* interstitial H near the interface of amorphous SiO2 on amorphous InGaZnO4 (model 2), 5.0 Å into the amorphous InGaZnO4 from interface 1, bonded to 1 O at charge +1, bonded to 2 In at charge -1: hybrid DFT (HSE06) (remark: one site in one model; one charge is only metastable; the glass itself may hold the carrier; this method missed its lab check) transition level above valence band of amorphous InGaZnO4 (+1/-1) 3.43 eV, transition level below conduction band of amorphous InGaZnO4 (+1/-1) -0.80 eV, transition level above valence band of amorphous SiO2 (+1/-1) 4.88 eV, transition level below conduction band of amorphous SiO2 (+1/-1) 2.60 eV
* V_O with added S near the a-Al$_{2}$O$_{3}$/a-InGaZnO$_{4}$ interface, distance from interface 2 into the amorphous Al$_{2}$O$_{3}$: 0.4 Å: HISS (remark: one site in one model; a metastable level in HSE06; a nearby site is lower; a lower state of another sort isn't counted; includes a wider rearrangement of the stack; the same calculation in HSE06 missed its lab check) transition level above valence band of amorphous InGaZnO4 (+1/0) 1.60 eV
* O monovacancy next to 2 Y substituted for 2 Hf near the interface of amorphous InGaZnO$_{4}$ capped with amorphous HfO$_{2}$, distance from interface 1 into the amorphous HfO$_{2}$: 0.0 Å: hybrid DFT (HSE06) (remark: one site in one model; a metastable level; includes a wider rearrangement of the stack; this method missed its lab check) transition level above valence band of amorphous InGaZnO4 (-1/-2) 2.54 eV